Computed values

Zr4CN3 (P4/mmm, no. 123), S_C, 1-in-4 replacement; DFT-r2SCAN; energy of substitution 0.5 eV
In2Ga5P3Sb4 (P1, no. 1), Si_Ga (site 3 of 5), 1-in-15 replacement; DFT (LDA) (remark: doubtful: it includes the strain energy of another functional's geometry); energy of substitution 1.2 eV
HgZn2SSe2 (Imm2), P substituting for Se (next to 2 Hg and 2 Zn), 1 in 10; PET-OMat-S (machine-learned potential); energy of substitution 1.2 eV
K3ScCl6 (R-3), Pb substituting for Sc, 1 in 4; TM (remark: doubtful: it includes the strain energy of another functional's geometry); energy of substitution 5.8 eV
GaAl2Sb3 (P2, no. 3), In_Ga, 1-in-4 replacement; DFT (LDA) (remark: doubtful: it includes the strain energy of another functional's geometry); energy of substitution 0.1 eV
Ba3Pt4Sn4 (I-42m, no. 121), La_Ba, 1-in-9 replacement; DFT-PBEsol; energy of substitution -0.2 eV
Sr2CaPd3Sb4 (C222), Li substituting for Pd (8-fold site), 1 in 9; DFT-HSE06; energy of substitution -0.1 eV
rubidium silver bismuth chloride (I4/m, no. 87), Se_Cl (4-fold site), 1-in-18 replacement; DFT-r2SCAN; energy of substitution 2.5 eV
FeSi2 (P4/mmm), Li substituting for Fe, 1 in 8; PET-OMat-S (machine-learned potential); energy of substitution 1.7 eV
RhSn2 (I4/mcm, no. 140), Ge_Sn, 1-in-16 replacement; MACE-MPA-0 (machine-learned potential); energy of substitution 0.3 eV
Ti4VC2N3 (R3m, no. 160), Pb_Ti (site 1 of 4), 1-in-16 replacement; optB88-vdW (remark: doubtful: it includes the strain energy of another functional's geometry); energy of substitution 9.8 eV
Au12Ag3Al (P4/mmm), Hg substituting for Au (site 2 of 5), 1 in 24; SevenNet-l3i5 (machine-learned potential); energy of substitution 0.6 eV
Mg2NbRh4In (P4/mmm, no. 123), Ga_In, 1-in-4 replacement; SG4; energy of substitution -0.5 eV
zinc-blende SiGe (F-43m), Re substituting for Si, 1 in 27; r2SCAN+rVV10; energy of substitution 3.4 eV
AgCuFe2O4 (P-6m2, no. 187), Au_Ag, 1-in-4 replacement; r2SCAN+rVV10 (remark: doubtful: it includes the strain energy of another functional's geometry); energy of substitution 0.1 eV
GaAl4NAs4 (Cm, no. 8), Se_As (site 1 of 4), 1-in-20 replacement; r2SCAN+SOC (remark: doubtful: it includes the strain energy of another functional's geometry); energy of substitution 0.0 eV
ordered GaTe0.5S0.5 (Cm, no. 8), Hg_Ga (site 1 of 6), 1-in-18 replacement; rVV10; energy of substitution 1.4 eV
TiCu2Al (Fm-3m, no. 225), Nb_Cu, 1-in-16 replacement; rev-vdW-DF2 (remark: doubtful: it includes the strain energy of another functional's geometry); energy of substitution 1.2 eV
Y2NO (R-3m, no. 166), As_N, 1-in-7 replacement; MS-PBEl (remark: doubtful: it includes the strain energy of another functional's geometry); energy of substitution 2.8 eV
CaLa3Se4 (Cmmm, no. 65), I_Se (next to 2 Ca and 4 La), 1-in-16 replacement; r2SCAN+D3(BJ) (remark: doubtful: it includes the strain energy of another functional's geometry); energy of substitution 2.0 eV
Sc2Ru3Co (R-3m), Ni substituting for Co, 1 in 4; PET-OMat-S (machine-learned potential); energy of substitution -0.3 eV
KGeH3 (P21/m), Sn substituting for Ge, 1 in 6; DFT-PBEsol; energy of substitution 0.3 eV
MgAu14Cu (P4/mmm, no. 123), Zn_Au (site 4 of 5), 1-in-28 replacement; vdW-DF2 (remark: doubtful: it includes the strain energy of another functional's geometry); energy of substitution -0.3 eV
Hf5TiC3N3 (P3m1), B substituting for N (site 2 of 3), 1 in 9; DFT-HSE06; energy of substitution 1.9 eV